* clean Mo(110), band of the Hf-Cl stretch of Cl bonded to Hf (one mode per cell) at the reacting site after the step HfCl4 → HfCl3* + Cl*, 1.1 nm² cell: r2SCAN+rVV10 (remark: not checked against measurements; the product may have lower forms) infrared intensity per cell for polarization perpendicular to the surface 21 km/mol
* Ru(cyclo[C(CH2CH2)CHCHCHCH])(EtCp) adsorbed on Ru(10-11): rev-vdW-DF2 (remark: some starts fell apart, so it may be short-lived) shortest Ru_ads–Ru_surf distance 2.62 Å, shortest C–Ru bond length between adsorbate and surface 2.16 Å, shortest H–Ru bond length between adsorbate and surface 1.78 Å, largest Ru-C bond length inside the adsorbate 2.32 Å, r(C–H) within the adsorbate 1.25 Å, length of the longest C-C bond within the adsorbed species 1.53 Å
* adsorbed AsH<sub>3</sub> on bare W(110), coverage 0.88 per nm², intact: RPBE (remark: the same calculation in r2SCAN+rVV10 missed its lab check; at best metastable, as a reacted form is lower in r2SCAN+rVV10) binding energy to the surface (negative if bound) -0.64 eV
* CaAu<sub>2</sub> (Imma, orthorhombic), r2SCAN structure, axes a < b < c: LAK ρ₀λ product along a (constant mean free path approximation) 13.2 ×10⁻¹⁶ Ω m², ρ₀λ product along b (constant mean free path approximation) 23.2 ×10⁻¹⁶ Ω m², product of bulk resistivity and electron mean free path for current along c, with constant mean free path 15.0 ×10⁻¹⁶ Ω m², product of bulk resistivity and electron mean free path ρ<sub>0λ</sub> (constant λ, conductivity averaged over directions) 16.2 ×10⁻¹⁶ Ω m²
* rutile (TiO<sub>2</sub>), Cu substitutional on Ti (Cu<sub>Ti</sub>), charge -2, spin 1/2, about C2h symmetry, nucleus: Cu with 6 O at 1.97 to 2.10 Å, part of the defect and with the most spin: PBEsol on HSE06 geometries (remark: transition-metal guests' couplings missed their lab check; the orbital term is left out, and may be large) axial hyperfine parameter b of copper-63 (A∥ = a<sub>iso</sub> + 2b) 193 MHz
* β-Si<sub>3</sub>N<sub>4</sub> (P6<sub>3</sub>/m, hexagonal), Fe interstitial defect (Fe<sub>i</sub>), net spin 2 μB at charge -2 and 1 μB at charge -3: HSE06 + one-dimensional multiphonon theory (remark: the same atoms are lower as another defect; may be a broken-symmetry spin state; the carrier changes its orbital on the way; the repulsion is overstated; such values missed their lab check badly, and real capture can be far faster) σ<sub>n</sub> (direct multiphonon, 300 K, q = -2) 2.3e-23 cm², σ<sub>n</sub> (direct multiphonon, 450 K, q = -2) 6.3e-22 cm², C<sub>n</sub> (300 K, direct multiphonon capture, defect charge q = -2 before capture) 3.1e-16 cm³/s, E<sub>σ</sub> for electron capture near 300 K, initial charge state q = -2 0.24 eV
* amorphous phase of Si<sub>4</sub>O<sub>5</sub>N<sub>2</sub>, reaction Si-N + H2O → Si-OH + H-N of one molecule with one Si-N bond, at one 1.73 Å bond picked as typical, with the attacked Si bonded to 2 O and 2 N, and the leaving N to 3 Si at angles of 107° and 129° to the bond, in the product: r2SCAN+rVV10 (remark: a learned potential made the glass; the attacked bond doesn't fully break) Si···N separation of the attacked centre and the leaving atom 1.91 Å, Si–O_mol distance at the attacked Si 1.72 Å, r(O_mol···H_transferred) 2.00 Å, leaving N–transferred H separation 1.05 Å
* TiN (Fm-3m), under a constant hydrostatic pressure of 8 GPa: DFT-PBEsol length of lattice vector a 4.168 Å [experimental value: TiN (fcc, Fm-3m) at ambient pressure: a = 4.24 Å (bulk)]
* gaseous BHI, name: hydridoiodoboron: ωB97M-V without VV10//ωB97X-D3(BJ) dipole moment 0.50 D
* P-doped 4H-SiC (P6₃mc, 1.3×10²¹ cm⁻³, 2.78% of C sites substituted), periodic array of neutral dopants, site beside 4 Si (hexagonal), at the undoped r2SCAN lattice, site symmetry 3m, no spin-orbit coupling: TASK on r2SCAN geometries (remark: the same calculation in HSE06 missed its lab check; another form is close in energy, and other methods may prefer it) computed shift in bandgap energy from the undoped to the doped crystal (host-like band edges) -0.175 eV
* IGZO (P2/m), Tc substituting for Ga, no cation disorder, net spin moment per supercell 2 μB in charge state +2 and 3 μB in charge state +1: DFT-HSE06 (remark: such values missed their lab check) Franck–Condon shift d<sub>FC</sub> in charge state +2, from the geometry of charge state +1 1.34 eV, mean number of phonons emitted (Huang–Rhys factor) on relaxing in charge state +2 from the charge +1 geometry 36, ħω_eff, charge state q = +2, along the +2/+1 configuration coordinate 34 meV, ħω_eff, charge state q = +1, along the +2/+1 configuration coordinate 33 meV, FWHM at 0 K of the luminescence from hole capture by a centre of charge +1 0.52 eV
* IrSn4 (Ccce), r2SCAN structure, axes c < a < b: DFT-PBEsol ballistic-limit conductance per cross-sectional area, current crossing the (001) plane 0.388 ×10¹⁵ S/m², ballistic-limit conductance per cross-sectional area, current crossing the (100) plane 0.403 ×10¹⁵ S/m², ballistic-limit conductance per cross-sectional area, current crossing the (010) plane 0.338 ×10¹⁵ S/m², ballistic-limit conductance per cross-sectional area, current crossing the (110) plane 0.407 ×10¹⁵ S/m², ballistic-limit conductance per cross-sectional area, current crossing the (101) plane 0.414 ×10¹⁵ S/m², ballistic-limit conductance per cross-sectional area, current crossing the (011) plane 0.399 ×10¹⁵ S/m²
* the reaction HI* → H* + I* on Al-terminated θ-CuAl2(001) precovered with 10.9 F per nm², 1.46 nm² cell: RPBE//rev-vdW-DF2 (remark: the layer has a lower arrangement that the search missed; the surface itself rearranges; counts from the reactant's rearranged layer; the top may be too high, as its layer is in a higher form than the reactant's; the search may have missed a lower arrangement of the layer; may include a further rebuilding of the surface; any barrier to entering the layer is left out; only an estimate, as no saddle converged) E<sub>TS</sub> − E(gas-phase reactant) 0.52 eV
* oxygen vacancy in 2:1:3 amorphous In-Ga-Zn oxide (In:Ga:Zn cation ratio), 162-atom sample no. 3, Fermi level at the conduction band minimum, against ½O2: DFT-HSE06 (remark: a learned potential made the glass; not checked against measurements; a lower path may be missing) E<sub>f</sub> + E<sub>m</sub> (lowest formation energy, long-range migration barrier), q = +2 2.83 eV
* pair of neutral He and Sc atoms in vacuum, lowest electronic state found: scalar-relativistic r2SCAN E<sub>HOMO</sub> at R = 0.25 Å -3.46 eV, E<sub>HOMO</sub> at R = 0.3 Å -3.51 eV, E<sub>HOMO</sub> at R = 0.35 Å -3.49 eV, E<sub>HOMO</sub> at R = 0.4 Å -3.53 eV, E<sub>HOMO</sub> at R = 0.45 Å -3.54 eV, E<sub>HOMO</sub> at R = 0.5 Å -3.35 eV
* a free-standing (101) film of 2 cation layers cut from tetragonal (P42/nmc) HfO2, indexed on a 3.6 × 3.6 × 5.2 Å cell, in-plane lattice relaxed, with areas as cut, bare: HSE06 on r2SCAN+rVV10 geometries (remark: not checked against measurements) relative energy of the parent bulk polymorph, referenced to bulk monoclinic P21/c 154.7 meV per cation